- Ga₂O₃ with an amorphous structure, O atom (neighbours Ga at 1.84 Å (which has 4 O), Ga at 1.85 Å (4 O), Ga at 2.11 Å (6 O); 3.77 Å from the defect) at an O vacancy (charge +2; the missing O was bonded to 3 Ga; nearest metals Ga at 1.6 Å, Ga at 2.5 Å, Ga at 2.7 Å, Ga at 3.2 Å and Ga at 3.3 Å): LAK on r2SCAN geometries (remark: such values missed their lab check; a learned potential made the glass) C_Q (e²qQ/h) of ¹⁷O 5.20 MHz, quadrupole asymmetry parameter η 0.53
- amorphous InZnO_x (In/Zn = 1/5), O atom (bonded to 1 In and 2 Zn; to 1 In and 3 Zn without the defect; 2.71 Å from the defect) at an O vacancy holding two H (charge 0; as two H on metals; the missing O was bonded to 4 Zn; nearest metals Zn at 1.7 Å, Zn at 2.0 Å, Zn at 2.1 Å, Zn at 2.6 Å and In at 3.1 Å): LAK on r2SCAN geometries (remark: such values missed their lab check; a learned potential made the glass) C_Q (e²qQ/h) of ¹⁷O 3.93 MHz
- amorphous 2:3:1 indium-gallium-zinc oxide, O atom (bonded to 2 In and 1 Ga; 2.94 Å from the defect) at an O vacancy holding two H (charge 0; as two H on metals; the missing O was bonded to 2 In and 2 Ga; nearest metals Ga at 2.2 Å, In at 2.3 Å, In at 2.4 Å, Ga at 2.5 Å and In at 3.4 Å): HSE06 on r2SCAN geometries (remark: such values missed their lab check; a learned potential made the glass) C_Q (e²qQ/h) of ¹⁷O 5.79 MHz
- amorphous In-Ga-Zn oxide (In:Ga:Zn = 1:3:2), O atom (bonded to 3 Ga; 2.81 Å from the defect) at an O vacancy holding two H (charge 0; as two H on metals; the missing O was bonded to 1 Ga and 3 Zn; nearest metals Zn at 1.7 Å, Zn at 2.0 Å, Ga at 2.3 Å, Zn at 2.9 Å and Ga at 3.2 Å): HSE06 on r2SCAN geometries (remark: such values missed their lab check; a learned potential made the glass; the sign means little, as η is near 1) C_Q (e²qQ/h) of ¹⁷O -3.82 MHz
- amorphous 3:1:2 indium-gallium-zinc oxide, O atom (bonded to 1 Ga and 2 Zn; 2.83 Å from the defect) at interstitial H (charge +1; as a hydroxyl; nearest metals Zn at 2.4 Å, In at 2.5 Å, Zn at 2.7 Å, In at 2.8 Å and Ga at 2.8 Å): r2SCAN (remark: such values missed their lab check; a learned potential made the glass) C_Q (e²qQ/h) of ¹⁷O 4.58 MHz, quadrupole asymmetry parameter η 0.10
- amorphous In-Ga-Zn oxide (In:Ga:Zn = 2:1:2), O atom (neighbours Ga at 1.84 Å (which has 4 O), Zn at 2.00 Å (4 O), Zn at 2.07 Å (3 O), Zn at 2.28 Å (4 O); 2.63 Å from the defect) at interstitial H (charge -1; as H on metal; nearest metals Zn at 1.7 Å, Zn at 1.7 Å, In at 3.2 Å, In at 3.2 Å and Zn at 3.5 Å): HSE06 on r2SCAN geometries (remark: such values missed their lab check; a learned potential made the glass; usually not the lowest form at this charge) C_Q (e²qQ/h) of ¹⁷O 4.23 MHz, quadrupole asymmetry parameter η 0.82
- amorphous 5:1:6 indium-gallium-zinc oxide, O atom (bonded to 2 In and 2 Zn at 2.08 to 2.16 Å), undefected host, quenched structure no. 7: r2SCAN with semicore states (remark: such values missed their lab check; a learned potential made the glass) C_Q (e²qQ/h) of ¹⁷O 2.66 MHz
- amorphous In-Ga oxide (In:Ga = 2:1), O atom (bonded to 3 In and 1 Ga; 3.10 Å from the defect) at interstitial H (charge +1; as a hydroxyl; nearest metals In at 2.5 Å, In at 2.5 Å, In at 2.8 Å, In at 3.0 Å and In at 3.1 Å): HSE06 on r2SCAN geometries (remark: such values missed their lab check; a learned potential made the glass; the sign means little, as η is near 1) C_Q (e²qQ/h) of ¹⁷O 2.92 MHz
- amorphous GaZnO_x (Ga/Zn = 1/2), O atom (bonded to 1 Ga and 3 Zn; 2.88 Å from the defect) at interstitial H (charge -1; as a hydroxyl; nearest metals Ga at 2.3 Å, Zn at 2.4 Å, Zn at 2.6 Å, Zn at 2.7 Å and Zn at 3.0 Å): HSE06 on r2SCAN geometries (remark: such values missed their lab check; a learned potential made the glass; metals trap two of the electrons, and in HSE06 such forms are almost never as stable as charge +1; includes a lasting rearrangement of the glass) C_Q (e²qQ/h) of ¹⁷O -3.04 MHz
- amorphous In-Ga oxide (In:Ga = 1:2), O atom (bonded to 2 In and 1 Ga at 1.83 to 2.12 Å), defect-free, quenched sample 4: LAK on r2SCAN geometries (remark: such values missed their lab check; a learned potential made the glass) C_Q (e²qQ/h) of ¹⁷O 5.31 MHz
- amorphous 4:1:1 indium-gallium-zinc oxide, O atom (bonded to 2 In, 1 Ga and 1 Zn; 2.97 Å from the defect) at an O vacancy with one H 3.2 Å away (charge -1; as H on metal; the missing O was bonded to 2 In, 1 Ga and 1 Zn; the metals nearest to the vacant site are Ga at 1.5 Å, In at 1.9 Å, In at 2.1 Å, Ga at 3.7 Å and In at 3.8 Å): HSE06 on r2SCAN geometries (remark: such values missed their lab check; a learned potential made the glass; it may ionize in a larger cell; metals trap two of the electrons, and in HSE06 such forms are almost never as stable as charge +1; includes a lasting rearrangement of the glass) C_Q (e²qQ/h) of ¹⁷O -2.57 MHz
- amorphous Ga-Zn oxide (Ga:Zn = 1:1), O atom (bonded to 1 Ga and 3 Zn; 3.82 Å from the defect) at an O vacancy (charge +2; the missing O was bonded to 1 Ga and 2 Zn; nearest metals Zn at 1.9 Å, Ga at 2.4 Å, Zn at 2.4 Å, Ga at 2.7 Å and Zn at 2.8 Å): HSE06 on r2SCAN geometries (remark: such values missed their lab check; a learned potential made the glass) C_Q (e²qQ/h) of ¹⁷O -3.07 MHz
- amorphous 3:1:1 indium-gallium-zinc oxide, O atom (bonded to 3 In at 2.05 to 2.07 Å), undefected host, quenched structure no. 5: r2SCAN with semicore states (remark: such values missed their lab check; a learned potential made the glass) C_Q (e²qQ/h) of ¹⁷O 5.47 MHz
- amorphous InZnO_x (In/Zn = 1/3), O atom (bonded to 2 In and 1 Zn; 3.97 Å from the defect) at an O vacancy with one H 2.2 Å away (charge -1; as H on metal; the missing O was bonded to 1 In and 3 Zn; the metals nearest to the vacant site are Zn at 1.6 Å, In at 1.9 Å, Zn at 2.1 Å, Zn at 2.2 Å and Zn at 3.2 Å): LAK on r2SCAN geometries (remark: such values missed their lab check; a learned potential made the glass; the structure isn't a minimum in HSE06; it may ionize in a larger cell; metals trap two of the electrons, and in HSE06 such forms are almost never as stable as charge +1; the sign means little, as η is near 1) C_Q (e²qQ/h) of ¹⁷O 3.58 MHz
- amorphous In-Ga oxide (In:Ga = 1:1), O atom (bonded to 2 In and 1 Ga; 2.58 Å from the defect) at an O vacancy with one H 3.4 Å away (charge -1; as H on metal; the missing O was bonded to 3 In and 1 Ga; the metals nearest to the vacant site are In at 1.5 Å, In at 2.0 Å, Ga at 2.2 Å, In at 3.3 Å and Ga at 3.6 Å): LAK on r2SCAN geometries (remark: such values missed their lab check; a learned potential made the glass; metals trap two of the electrons, and in HSE06 such forms are almost never as stable as charge +1) C_Q (e²qQ/h) of ¹⁷O 4.01 MHz
- amorphous In-Ga oxide (In:Ga = 3:1), O atom (bonded to 3 In; 2.33 Å from the defect) at interstitial H (charge -1; as H on metal; nearest metals Ga at 1.6 Å, In at 2.3 Å, In at 3.0 Å, Ga at 3.4 Å and In at 3.5 Å): LAK on r2SCAN geometries (remark: such values missed their lab check; a learned potential made the glass; usually not the lowest form at this charge; includes a lasting rearrangement of the glass) C_Q (e²qQ/h) of ¹⁷O 5.85 MHz